DFT results

compound	system	theory	remark	lower limit of log_10[R<sub>uptake</sub>(Cu(111))/R<sub>uptake</sub>(SiOCH)] at 350 °C	upper limit of log10 of the uptake rate on Cu(111) over that on SiOCH at 350 °C
bare Cu(111) versus methylated amorphous SiO<sub>2</sub> (SiOCH model) with 2.8 Si-CH<sub>3</sub> per nm² and 1.4 OH per nm²	initial uptake of RuO4 after the inhibitor 1-hexyne (100 Pa; a full layer wherever it stays), precursor at 10 Pa	transition-state theory on rev-vdW-DF2//r2SCAN+rVV10 (no better than guessing on published processes)	this method missed its lab check on sticking probabilities; first steps on ideal surfaces, not a film's selectivity; one patch of a glass that a learned potential made; the limits are for a further step that takes 1 s or no time; the slab may have a lower form; this approach missed its lab check on selectivity; uptake on Cu(111) is rough; uptake on SiOCH may be too low	2.2	4.3